- gas-phase reaction CH3C(NH)NH2 → CH3CN + NH3: r2SCAN+rVV10//PBE0-D3(BJ) (remark: not checked against measurements) ΔH_rxn at 298 K 51.7 kJ/mol
- gas-phase reaction HfI4 + SiCl(OSiH3)3 → HfClI3 + SiI(OSiH3)3, second reactant: a molecular model of a chloride; surface modeled: silica: PW6B95-D3(BJ)//ωB97X-D3(BJ) (remark: not checked against measurements) heat of reaction ΔH at 298 K 6.4 kJ/mol
- gas-phase reaction HfCp(NMe2)3 + H2O → Hf(NMe2)3(OH) + CpH: CCSD(T)//PBE0-D3(BJ) (remark: not checked against measurements) heat of reaction at 298 K (ΔH, negative if exothermic) 16.8 kJ/mol
- the gas-phase oxidative addition RhCp(CO) + SiH2Cl2 → Rh(SiH2Cl)CpCl(CO): PW6B95-D3(BJ)//ωB97X-D3(BJ) (remark: the same calculation in ωB97M-V missed its lab check on transition metals' reaction enthalpies) heat of reaction ΔH at 298 K -144.1 kJ/mol
- gas-phase reaction La(NHMe)3 → LaH(NHMe)2 + HN=CH2: CCSD(T)//PBE0-D3(BJ) (remark: not checked against measurements) heat of reaction at 298 K (ΔH, negative if exothermic) 199.1 kJ/mol
- metathesis reaction MoO2F2 + SiH2Cl2 → MoH(O)2F + SiHCl2F in the gas phase: ωB97M-V//ωB97X-D3(BJ) (remark: not checked against measurements) heat of reaction ΔH at 298 K -23.8 kJ/mol, reaction Gibbs free energy (T = 100 °C, p = 1 bar) -28.1 kJ/mol, reaction Gibbs free energy (T = 200 °C, p = 1 bar) -29.3 kJ/mol, reaction Gibbs free energy (T = 300 °C, p = 1 bar) -30.5 kJ/mol, reaction Gibbs free energy (T = 400 °C, p = 1 bar) -31.6 kJ/mol
- gas-phase abstraction from WOCl4 by SiH3 to form WOCl3 and SiH3Cl: PW6B95-D3(BJ)//ωB97X-D3(BJ) (remark: the same calculation in ωB97M-V missed its lab check on transition metals' reaction enthalpies; strong spin-orbit coupling is left out) heat of reaction ΔH at 298 K -168.5 kJ/mol
- the gas-phase reaction Al(EtCp)Cl2 → AlCl2 + EtCp: r2SCAN-D4//PBE0-D3(BJ) (remark: not checked against measurements) ΔH_rxn at 298 K 314.9 kJ/mol
- gas-phase reaction Ru(cymene) + Si(OH)(NH2)3 → RuH(OSi(NH2)3)(cymene), second reactant: a molecular model of a silanol on nitride; surface modeled: silicon nitride; cymene: p-cymene: PW6B95-D3(BJ)//ωB97X-D3(BJ) (ωB97X-V for some structures) (remark: not checked against measurements) heat of reaction ΔH at 298 K -166.0 kJ/mol
- gas-phase reaction Al(CH2CHCH2)Cl2 → Al(CH2CHCH)Cl + HCl: r2SCAN-D4//PBE0-D3(BJ) (remark: not checked against measurements) ΔH_rxn at 298 K 249.6 kJ/mol
- the gas-phase reaction SiO → O + Si: ωB97M(2)//PBE0-D3(BJ) (remark: not checked against measurements) ΔH_rxn at 298 K 798.3 kJ/mol
- gas-phase silylation Ti(N(CH3)2)2Cl2 + SiH4 → Ti(N(CH3)2)2(SiH3)Cl + HCl: PBE0-D3(BJ)//ωB97X-D3(BJ) (remark: not checked against measurements) heat of reaction ΔH at 298 K 169.6 kJ/mol
- metathesis reaction TaCl5 + SiH2Cl2 → TaHCl4 + SiHCl3 in the gas phase: CCSD(T)//ωB97X-D3(BJ) (remark: not checked against measurements) heat of reaction ΔH at 298 K 28.0 kJ/mol
- the gas-phase protolysis SiH3N(CH3)2 + HCOOH → SiH2(N(CH3)2)(OCHO) + H2: r2SCAN-D4//ωB97X-D3(BJ) heat of reaction ΔH at 298 K -103.0 kJ/mol
- gas-phase reaction GaMe2(NEtMe) → GaHMe2 + MeN=CHMe: ωB97M-V//PBE0-D3(BJ) (remark: not checked against measurements) heat of reaction at 298 K (ΔH, negative if exothermic) 121.2 kJ/mol, reaction free energy at 298 K and 1 bar 71 kJ/mol, reaction free energy at 500 K and 1 bar 36 kJ/mol, reaction free energy at 700 K and 1 bar 0.0 kJ/mol
- the gas-phase abstraction RhCl(PF3)2 + H → Rh(PF3)2 + HCl: r2SCAN-D4//ωB97X-D3(BJ) (remark: the same calculation in ωB97M-V missed its lab check on transition metals' reaction enthalpies) heat of reaction ΔH at 298 K -53.3 kJ/mol